- the gas-phase protolysis GeH4 + PH3 → GeH3PH2 + H2: PBE0-D3(BJ)//ωB97X-D3(BJ) reaction enthalpy at 298 K -11.4 kJ/mol
- gas-phase protolysis TiCpCl3 + CH3OH → Ti(CH3O)Cl3 + CpH: CCSD(T)//ωB97X-D3(BJ) (remark: the same calculation in ωB97M-V missed its lab check on transition metals' reaction enthalpies) reaction enthalpy at 298 K 18.9 kJ/mol
- the gas-phase protolysis IrClF5 + HCl → IrCl2F4 + HF: PW6B95-D3(BJ)//ωB97X-D3(BJ) (remark: the same calculation in ωB97M-V missed its lab check on transition metals' reaction enthalpies; strong spin-orbit coupling is left out) reaction enthalpy at 298 K -38.9 kJ/mol
- the gas-phase ligand exchange Al(CH3)2Cl + SiCl(CH3)3 → Al(CH3)Cl2 + Si(CH3)4: PW6B95-D3(BJ)//ωB97X-D3(BJ) (remark: not checked against measurements) reaction enthalpy at 298 K -42.1 kJ/mol
- the gas-phase protolysis RhCl(CO)2 + CH3CH2OH → Rh(CH3CH2O)(CO)2 + HCl: ωB97M-V//ωB97X-D3(BJ) (remark: this method missed its lab check on transition metals' reaction enthalpies) reaction enthalpy at 298 K 51.8 kJ/mol, Gibbs energy of reaction at 100 °C and 1 bar 64.8 kJ/mol, Gibbs energy of reaction at 200 °C and 1 bar 68.4 kJ/mol, Gibbs energy of reaction at 300 °C and 1 bar 71.9 kJ/mol, Gibbs energy of reaction at 400 °C and 1 bar 75.3 kJ/mol
- the gas-phase oxidative addition IrH(PF3)3 + Si2H6 → IrH(SiH3)2(PF3)3: PW6B95-D3(BJ)//ωB97X-D3(BJ) (remark: the same calculation in ωB97M-V missed its lab check on transition metals' reaction enthalpies) reaction enthalpy at 298 K -182.1 kJ/mol
- gas-phase protolysis Ti(NH2)2CpCl + NH3 → Ti(NH2)3Cp + HCl: r2SCAN-D4//ωB97X-D3(BJ) (remark: the same calculation in ωB97M-V missed its lab check on transition metals' reaction enthalpies) reaction enthalpy at 298 K 101.7 kJ/mol
- gas-phase protolysis Ti(N(CH3)2)2Cl2 + N2H4 → Ti(N(CH3)2)(NH2NH)Cl2 + HN(CH3)2: PBE0-D3(BJ)//ωB97X-D3(BJ) (remark: the same calculation in ωB97M-V missed its lab check on transition metals' reaction enthalpies) reaction enthalpy at 298 K -22.8 kJ/mol
- gas-phase abstraction Pt(MeCp)(CH3)3 + Br → Pt(MeCp)(CH2)(CH3)2 + HBr: r2SCAN-D4//ωB97X-D3(BJ) (remark: the same calculation in ωB97M-V missed its lab check on transition metals' reaction enthalpies) reaction enthalpy at 298 K 29.7 kJ/mol
- protolytic elimination of HCl from RhClI2 + HI to form RhI3 in the gas phase: PBE0-D3(BJ)//ωB97X-D3(BJ) (remark: the same calculation in ωB97M-V missed its lab check on transition metals' reaction enthalpies; a ground state's spin is unsure) reaction enthalpy at 298 K -54.8 kJ/mol
- gas-phase silylation Rh(Me-amd)(CO)2 + Si2H6 → Rh(SiH3)(CO)2 + SiH3N(C(CH3)(NCH3))(CH3), Me-amd: N,N'-dimethylacetamidinate: PBE0-D3(BJ)//ωB97X-D3(BJ) (remark: not checked against measurements) reaction enthalpy at 298 K 31.6 kJ/mol
- the gas-phase protolysis SiF3CH3 + HF → SiF4 + CH4: PW6B95-D3(BJ)//ωB97X-D3(BJ) reaction enthalpy at 298 K -128.1 kJ/mol